* amorphous oxide with a metal composition of In:Ga:Zn = 5:1:6, O atom (bonded to 1 In, 1 Ga and 2 Zn; 2.84 Å from the defect) at an O vacancy holding one H (charge +1; as H on metal; the missing O was bonded to 1 In, 1 Ga and 2 Zn; nearest metals Zn at 1.9 Å, In at 2.0 Å, Ga at 2.9 Å, Zn at 3.5 Å and Zn at 3.6 Å): LAK on r2SCAN geometries (remark: such values missed their lab check; a learned potential made the glass; includes a lasting rearrangement of the glass) ¹⁷O QCC (C_Q) 1.52 MHz
* shorted capacitor of wurtzite Al0.67Sc0.33N (0001) on Ti-ended TiN(111) and under Ru(0001), 8 cation planes thick, ordered alloy with zigzag chains of the rarer cation, rock-salt TiN and hcp Ru strained to fit the film, abrupt single-domain model, at the bottom electrode: r2SCAN+rVV10 (remark: this method missed its lab check; the bottom electrode is strained by up to 5.6%; includes any change in the interface's bonding) electron barrier change ΔΦ_n upon polarization switching (away from the electrode minus toward it) -1.04 eV, thick-film-scaled ΔΦ_B for electrons (P away from electrode − P toward electrode) -0.99 eV, effective interfacial screening length -0.041 Å
* acidic Si–O hydrolysis (cluster: Si(CH3)2(OH)-OSi(OH)3, model for: low-k SiCOH, etchant: aq. H3O⁺), 3 additional explicit water molecules, 1 M etchant, associative mechanism: LC-ωPBE-D3(BJ)/SMD//B3LYP-D4 (remark: this method missed its lab check; probably too high, as the hydronium must stay beside the bond) ΔG(separated reactants → reactant complex) at 25 °C 23.7 kJ mol⁻¹, relative Gibbs energy of the intermediate adduct (25 °C, separated reactants taken as zero) 90.4 kJ mol⁻¹, G_rel(TS2) at 25 °C (Si–O bond rupture, isolated reactants = 0) 102.9 kJ mol⁻¹, product-complex free energy at 25 °C, referenced to the free reactants 56.4 kJ mol⁻¹
* Ru(EtCp) adsorbed on Ru(0001): rev-vdW-DF2 adsorbate net charge from Bader charge analysis 0.11 e, work function change upon adsorption at one adsorbate per 1.02 nm² -0.99 eV, ω_max of the adsorbate (harmonic) 3157 1/cm
* Cd-doped ZnO (P63mc, 2.78% of Zn sites substituted, 1.2×10²¹ cm⁻³), periodic neutral impurities, r2SCAN lattice of the undoped host, spin-orbit coupling neglected: DFT-r2SCAN (remark: not checked against measurements) dopant scattering strength for electrons 1.05 eV from the band edge at scattering vector 0.60 Å⁻¹, as rms matrix element times cell volume 40 eV Å³
* 4H-SiC, complex formed by N in an interstitial position and Si-site P, 4H, defect at Si(k), charge state +1 with S = 1/2, symmetry close to C1: DFT-HSE06 N↑ − N↓ summed over all C atoms 0.81 electrons, N↑ − N↓ summed over all N atoms 0.07 electrons, N↑ − N↓ summed over all P atoms 0.01 electrons, N↑ − N↓ summed over all Si atoms 0.10 electrons
* Si(OEt)4 adsorbed on dried amorphous SiO2, with strained, exposed Si and 1.4 free OH per nm², molecularly adsorbed at 0.69 per nm²: RPBE-D3//r2SCAN+rVV10 (remark: the same calculation in r2SCAN+rVV10 missed its lab check; one small patch, and a learned potential made the glass; the surface is metastable, as it has a lower form; at best metastable, as a reacted form is lower in r2SCAN+rVV10) E_ad (negative values indicate attraction to the surface) -1.62 eV
* V_O near the interface of HfO2/SiO2 on Si0.5Ge0.5(001) pseudomorphically strained to Si, 0.3 Å into the Si0.5Ge0.5 from interface 1, the upper (001) face of Si0.5Ge0.5 against SiO2, total charge 0, reaction: Si-Si + H2 → Si-H + H-Si: HISS (remark: one path at one site in one model; not checked against measurements) initial-state energy on the reaction path, measured from the bare neutral site and isolated H2 -0.24 eV, apparent reaction barrier measured from the isolated neutral site and gaseous H2 2.32 eV, E_FS relative to neutral site + H2(g) 0.53 eV
* B-Ta2O5, Fe in an interstitial position: DFT-HSE06 (remark: a lower state may be missing; this method missed its lab check on levels) ZPL position for hole capture by a center of charge +2 2.59 eV, relaxation energy for hole capture in charge state +2 1.22 eV, mean energy of the phonons coupled to hole capture by a centre of charge +2 66 meV, lower bound to the Huang-Rhys S factor for hole capture at a centre in charge state +2 18.6, classical barrier height E_b for nonradiative h⁺ capture at q = +2 0.38 eV, emission maximum assuming radiative hole capture by a center of charge +2 1.37 eV
* NH2/H-terminated AlN(10-10) (one NH2 per surface Al, one H per surface N), reaction N-AlMeCl* + NH2 → N-AlCl(CH2)* + NH3 (hydrogen abstraction by a radical; following N-H* + AlMe2Cl → N-AlMeCl* + CH4; the grafted Al is bonded to one N and one NH2 of the surface), 0.93 nm² supercell: transition-state theory on HSE06-D3(BJ)//r2SCAN+rVV10 (remark: not checked against measurements) decadic logarithm of the rate of passage over the barrier (s⁻¹ per empty site) starting from gas at 1 Torr and 100 °C 3.0, decadic logarithm of the rate of passage over the barrier (s⁻¹ per empty site) starting from gas at 1 Torr and 200 °C 3.0, decadic logarithm of the rate of passage over the barrier (s⁻¹ per empty site) starting from gas at 1 Torr and 300 °C 3.0, decadic logarithm of the rate of passage over the barrier (s⁻¹ per empty site) starting from gas at 1 Torr and 400 °C 3.0, base-10 logarithm of the forward reaction rate constant (s⁻¹) from the adsorbed complex at 100 °C 9.3, base-10 logarithm of the forward reaction rate constant (s⁻¹) from the adsorbed complex at 200 °C 9.6
* a-InGaZnO4 cooled at a rate of 270 × 10¹² K/s, H atom (neighbours Zn at 1.65 Å (which has 4 O), In at 1.88 Å (5 O); nearest O at 2.69 and 2.76 Å) at interstitial H (charge -1; as H on metal; nearest metals Zn at 1.6 Å, In at 1.9 Å, Zn at 2.9 Å, In at 3.1 Å and Ga at 3.2 Å): HSE06 on r2SCAN geometries (remark: such values missed their lab check, which had only other elements; a learned potential made the glass; usually not the lowest form at this charge) ²H quadrupolar coupling constant (C_Q) 0.086 MHz, quadrupolar asymmetry parameter η_Q 0.04
* a-Al2O3 slab with 7.2 surface OH per nm², reaction PhCOOH → C7H5O2* + H* (by O-H scission; PhCOOH = benzoic acid), at a gas pressure of 10 Pa, in a 1.11 nm² simulation cell: transition-state theory on optB88-vdW//r2SCAN+rVV10 (remark: r2SCAN+rVV10 missed its lab check on sticking probabilities; includes a surface proton's move; one patch of a glass that a learned potential made; other bonds change too; the slab has a lower form) log k (base 10, k in s⁻¹) for the surface reaction from the adsorbed state at 250 °C 10.6
* *SiHCl2 → *SiHCl + *Cl over Ir(111): rev-vdW-DF2 breaking Cl-Si bond distance at the TS 2.48 Å, magnitude of the TS imaginary frequency with the slab atoms held fixed 80 1/cm, net QTAIM charge on the adsorbate in the transition state 0.47 e, ZPE(TS) − ZPE(reactant state) -0.02 eV
* Cl-covered Si0.5Ge0.5(100)-(2×1) in which both atoms of every dimer carry one Cl each, reaction Cl* + SiH2Cl2 → H* + SiHCl3, 1.22 nm² supercell: optB88-vdW//r2SCAN+rVV10 (remark: not checked against measurements; one random arrangement of the alloy) ΔE_r for forming the adsorbed products from the non-interacting reactants -0.62 eV, reaction energy from the separated reactants to the separated products -0.20 eV, desorption energy of the gaseous by-product 0.43 eV
* gaseous Ru(SiH3)Cp: ωB97M-V//ωB97X-D3(BJ) triplet energy relative to the singlet state 47.8 kJ mol⁻¹
* post-reactive complex for Al(CH3)2Cl + Zn(C2H5)2 → Al(C2H5)(CH3)2 + Zn(C2H5)Cl (ligand exchange, gas phase), spin multiplicity 1: ωB97X-D3(BJ) r(Al–Cl) of the scissile bond 2.27 Å, Al-Cl MBO (bond broken on reaction) 0.63, r(Zn–C) of the scissile bond 3.47 Å, Zn-C MBO (bond broken on reaction) 0.00, Al-C internuclear distance for the bond formed in going from reactants to products 1.96 Å, Mayer bond order of the new Al–C bond made by the reaction 1.03
* polar o-Hf0.5Zr0.5O2 with 3.12% of the cations replaced by Mg and 1.56% of the O sites left vacant as compensation, lattice-matched to the polar phase's (111) plane under +1% biaxial strain, own minimum-energy orientation, cation disorder from a single Zr16Hf15MgO63 SQS: r2SCAN+rVV10 (remark: not checked against measurements) calculated energy gap (counting any defect levels) 4.09 eV
* vacant Ga site with added H near the interface between amorphous HfO2 and the amorphous InGa3Zn2O8 beneath it, at a depth of 3.0 Å in amorphous InGa3Zn2O8 from interface 1: DFT-r2SCAN (remark: one site in one model; includes a wider rearrangement of the stack; the passivant doesn't stay bonded at the defect; its depth differs with its charge; not checked against measurements) H binding energy relative to interstitial H 4.9 Å into a-InGa3Zn2O8, positive if bound, E_F at midgap of a-InGa3Zn2O8 0.17 eV
* surface step SiCl* + H* → HCl* + Si* over Si-terminated Mo5Si3(110): RPBE//rev-vdW-DF2 energy barrier measured from the isolated adsorbed reactants 2.16 eV
* amorphous oxide with a metal composition of In:Ga:Zn = 1:3:2, O atom (bonded to 1 In and 2 Ga at 1.82 to 2.15 Å), pristine structure from quench run 7: LAK on r2SCAN geometries (remark: such values missed their lab check; a learned potential made the glass) ¹⁷O QCC (C_Q) 5.19 MHz
* gaseous NiCl2(AsH3), name: (arsine)dichloronickel: r2SCAN-D4//ωB97X-D3(BJ) (remark: not checked against measurements) first vertical ionization energy 9.15 eV, adiabatic ionization energy (AIE) 8.79 eV, EA_vert 2.16 eV, adiabatic electron affinity (AEA) 2.36 eV, anion vertical electron detachment energy (VEDE) 2.58 eV
* amorphous oxide with a metal composition of In:Ga:Zn = 2:2:1, O atom (bonded to 1 In and 2 Ga; 2.55 Å from the defect) at interstitial H (charge -1; as H on metal; nearest metals Ga at 1.8 Å, Zn at 1.9 Å, In at 2.0 Å, Ga at 3.3 Å and Zn at 3.7 Å): DFT-r2SCAN (remark: such values missed their lab check; a learned potential made the glass; usually not the lowest form at this charge) ¹⁷O QCC (C_Q) 3.64 MHz, quadrupolar asymmetry parameter η_Q 0.78
* substrate-free ZrO2 film with a thickness of 5 cation layers, cut parallel to the (111) plane of the polar Pca21 crystal, polar axis along c, under +1.5% biaxial strain, 1 OH⁻ adsorbed on the positive surface and 1 H⁺ on the negative surface per 47 Å² cell: r2SCAN+rVV10 (remark: not checked against measurements) tension-positive in-plane stress of the strain-matched bulk in the direction of the 7.28 Å cell edge 4.81 GPa, σ_22 for bulk material strained to match the film (axis 2 in-plane and perpendicular to the 7.28 Å cell edge, tension positive) 5.09 GPa, magnitude of the in-plane shear stress along the 7.28 Å cell edge in the bulk crystal at the same strain 0.48 GPa, surface stress f_xx (x along the 7.28 Å cell edge, tensile > 0) 5.02 N/m, surface stress ⊥ 7.28 Å cell edge (+ tensile, − compressive) 2.56 N/m, absolute shear surface stress along the 7.28 Å lattice vector 0.01 N/m
* an isolated pair of neutral H and K atoms, lowest electronic state found, head-on collision, by centre-of-mass energy: scalar-relativistic MP2 (remark: not checked against measurements) minimum approach distance at an energy of 1 eV 1.441 Å, minimum approach distance at an energy of 3 eV 1.272 Å, minimum approach distance at an energy of 10 eV 0.967 Å, minimum approach distance at an energy of 30 eV 0.677 Å, minimum approach distance at an energy of 100 eV 0.4438 Å, minimum approach distance at an energy of 1000 eV 0.1303 Å
* initially bare Si(100), with buckled dimers (p(2×2)), after adsorbing 1.7 HCl per nm², removal of one surface atom as SiCl2(g), 1.18 nm² cell: RPBE//r2SCAN+rVV10 (remark: not checked against measurements; an upper bound) minimum removal energy over the sites sampled, any ligands coming from the surface 4.25 eV
* gas-phase reaction SbH2(NHMe) → SbH2 + NHMe: a collision-limit estimate on ωB97M(2)//PBE0-D3(BJ) (remark: not checked against measurements) log₁₀ of the upper-bound high-pressure-limit rate coefficient in s⁻¹ at 200 °C -7.6, log₁₀ of the upper-bound high-pressure-limit rate coefficient in s⁻¹ at 300 °C -3.2, log₁₀ of the upper-bound high-pressure-limit rate coefficient in s⁻¹ at 400 °C 0.0
* HBr adsorbed on bare anatase TiO2(101), coverage 0.86 per nm², intact: RPA@PBEsol//r2SCAN+rVV10 (remark: not checked against measurements; at best metastable, as a reacted form is lower in r2SCAN+rVV10) E_ad (negative values indicate attraction to the surface) -0.34 eV
* ferroelectric LiNbO3 [#161], Li-site Ru, optimal growth conditions for doping, Ru at 0 eV and Li at -2.89 eV on a chemical-potential scale where the pure elements are 0: r2SCAN with HSE06 band edges (remark: an unsure finite-size correction; not checked against measurements) charge-state +7 formation energy (E_F at the VB maximum) -12.54 eV, charge-state +6 formation energy (E_F at the VB maximum) -11.91 eV, charge-state +5 formation energy (E_F at the VB maximum) -11.15 eV, charge-state +4 formation energy (E_F at the VB maximum) -10.25 eV
* gas-phase reaction Si(NHMe)(OMe)3 → SiH(OMe)3 + HN=CH2: r2SCAN-D4//PBE0-D3(BJ) (remark: not checked against measurements) Δ‡H at 298 K (one step) 309.4 kJ mol⁻¹
* a free-standing (100) film of 5 cation layers cut from tetragonal (P42/nmc) HfO2, indexed on a 3.6 × 3.6 × 5.2 Å cell, bare: one-shot HSE06 on r2SCAN+rVV10 orbitals and geometries (remark: not checked against measurements) surface energy γ (mean of both faces) 1.61 J/m², total energy relative to the bulk m-phase (P21/c) 893.3 meV per cation, bulk energy of the parent phase with respect to monoclinic P21/c bulk 155.5 meV per cation
* atomic F adsorbed on Ni-terminated δ-Ni2Si(100) (axes b < a < c), surface cell area 1.05 nm²: optB88-vdW//rev-vdW-DF2 (remark: not checked against measurements; the surface itself rearranges; at best metastable in rev-vdW-DF2; may be far too high, as forms that rebuild the surface were set aside) mean energy of formation per adsorbate from F2(g) at 13.4 per nm² -3.29 eV
* substrate-free Hf0.5Zr0.5O2 film with a thickness of 8 cation layers, cut parallel to the (011) plane of the polar Pca21 crystal, polar axis c, Hf and Zr in alternate planes, with 1 × (O replaced by N on the positive face and O replaced by F on the negative face) per 37 Å² cell: r2SCAN+rVV10 (remark: not checked against measurements) effective coordination number (ECN) in cation layer 7, counting from the positively polarised face 6.8, effective coordination number (ECN) in cation layer 8, counting from the positively polarised face 5.3